Simulation summary

At the the study of adsorption in HSE06+D4 (starting from r2SCAN's structures) level, chromium(III) borate (101̄4) in R3̄c (slab: large) shows an adsorption energy E_ads of NH₃ calculated using HSE06 with the D4 dispersion correction of -1.83 eV.
According to r2SCANh, EuSc22HfTe12S24 in Pmm2 has a mass per unit volume of 3.93 g/cm³ and an energy relative to competing phases of 41 meV atom⁻¹.
At the r2SCAN meta-GGA level, Rb₂CaCdF₆ in P4/mbm shows a modulus of elasticity in shear of 22 GPa and an E-modulus of 59 GPa.
According to r2SCAN meta-GGA, Cd₂GeTe₄ (103) in I4̄ has a γ_surf of 0.4 J m-2.
According to r2SCAN meta-GGA, LaZr₃N₅ in Cmcm has a total magnetic moment per atom of 0.0 Bohr magnetons per atom.
According to r2SCAN meta-GGA, HfNi₁₂Zn₃ in Im3̄m has a total magnetic moment per atom of 0.3 Bohr magnetons per atom.
At the r2SCAN+rVV10 level, Cs₃Ca₂F₇ in I4/mmm shows a bulk modulus of 31 GPa.
At the r2SCAN+rVV10 level, K₂ZrSnTe₄ in Pbcm shows a theoretical smallest direct gap of 0.95 eV.
At the r2SCAN meta-GGA level, YNi₄Si (221) in Cmmm (nonmagnetic calculation) shows a work function of 4.0 eV.
At the r2SCAN meta-GGA level, Y₂AlSi in P2₁/m shows a theoretical band gap Eg of 0.0 eV.
At the r2SCAN meta-GGA level, HfTaB2C in R3m shows a bulk modulus of 284 GPa.
According to vdW-DF3-opt2, Pb₂OIF in Cmme has a mass per unit volume of 8.07 g/cm³ and an energy relative to competing phases of -45 meV atom⁻¹.
According to HSE06 hybrid DFT, NaNiSi₂O₆ in C2/c has a theoretical band gap Eg of 1.2 eV.
At the r2SCAN+U level, ZrV₄O₁₂ in R3̄ shows a modulus of elasticity in shear of 24 GPa and an E-modulus of 57 GPa.
At the r2SCAN+rVV10 level, Sm₂SiO₄(SeO₄) in P1̄ shows a mass per unit volume of 5.99 g/cm³ and an energy relative to competing phases of -13 meV atom⁻¹.
At the r2SCAN meta-GGA level, SnSe2 in Pnma shows a bulk modulus of 29 GPa.
At the r2SCAN meta-GGA level, CoRhZnTe in P4̄m2 shows a mean atomic volume of 19 Å³/atom.
At the r2SCAN meta-GGA level, CoCuAl₂ (111) in Fm3̄m shows a work function of 4.3 eV.
According to r2SCAN meta-GGA, LiTiSiN3 in Cc has a bulk modulus of 121 GPa.
At the r2SCAN meta-GGA level, the (021) surface of MoNiPd in Pmmn (no spin) shows a γ_surf of 2.3 J m-2.
According to r2SCAN meta-GGA, YScGa2 in Cmcm has a mean atomic volume of 22 Å³/atom.
At the r2SCAN+rVV10 level, Ca₂₀PbHgSn₆As₆Se₁₈ in P3̄1m shows a total magnetic moment per atom of 0.0 Bohr magnetons per atom.
According to r2SCAN meta-GGA, Zr₆IrTe₂ in P6̄2m (element: Ir) has a surface energy of the most stable facet and termination of 0.62 J m-2, a work function of the most stable termination of the lowest-energy surface of 4.75 eV and a proportion of iridium on the lowest-energy crystal face as viewed from above of 4 %.
According to revTPSS, MoAg₅₅Al₈ in P4/mmm has a mass per unit volume of 9.86 g/cm³ and a total DOS at the Fermi energy of 0.29 per eV per atom.